Simulation summary

TM predicts that the (1 0 0) face of Pd2Si (P4/nmm) (9.3 Å film) has a DOS within ~0.2 eV of EF of 0.279 states/eV per atom.
DFT (r2SCAN) predicts that Ca4La3YIr4Zn4 (C2) has an average distance from La to its 7 nearest neighbors of 3.093 Å and an average distance from Y to its 7 nearest neighbors of 3.039 Å.